[PBEsol] Pt6SnTa (P4/mmm): DOS within ~0.2 eV of EF = 0.538 states/eV per atom, Voigt–Reuss–Hill shear modulus = 76.19 GPa, Young's modulus (Voigt–Reuss–Hill average) = 207.2 GPa, elastic stiffness c11 = 355.1 GPa, elastic stiffness c12 = 201.7 GPa, elastic stiffness c13 = 192.9 GPa
[HSE06] CuSiP2 (I-42d), -1.2% uniaxial strain along [100]: DOS within ~0.2 eV of EF = 0.439 states/eV per atom
[rVV10] AlMo6Nb (P4/mmm), +4.5% biaxial strain in the (001) plane, other dimensions held: DOS within ~0.2 eV of EF = 1.011 states/eV per atom
[revTPSS] BHf4N3 (Pm-3m): DOS within ~0.2 eV of EF = 0.277 states/eV per atom